First-principles data

Compound & Symmetry & Method & Remark & Energy of mixing from Se and S in the P3121 structure [meV/atom] \\
\hline
Se5S4 & P1 & PBE+D3(BJ) & doubtful: the cell and its end members may not have kept one structure & 32.80 \\
Se2S & C2 & B3LYP & doubtful: it includes the strain energy of another functional's geometry & 29.67 \\